| Formula | Space group | Case | Functional | Remark | Result |
|---|---|---|---|---|---|
| ordered Ga0.2Al0.8Sb | Imm2 | (010) face, d_slab = 10.9 Å | revTPSS | doubtful: it includes the strain energy of another functional's geometry | specific surface energy 0.58 J/m^2 |
| AlBN2 | Pm | neutral B-site vacancy, 32-atom simulation cell | mBJ | - | net magnetic moment of the simulation cell (spin only) 1 μ_B; highest spin magnetic moment among all atomic sites 0.328 μ_B |
| ordered TiSi0.5Ge0.5 | P2/m | neutral Ge on the Ti site, +1.5% biaxial epitaxial strain on (001) (ordered-phase indexing), 24-atom simulation cell, elemental phases as reference | LDA | doubtful: it includes the strain energy of another functional's geometry | formation energy 1.69 eV |
| ordered W0.5Mo0.5Te2 | P2_1/m | Se at the Te position (site 3 of 4), 1 in every 16 substituted | PBE+D3(BJ) | - | substitutional energy -0.59 eV |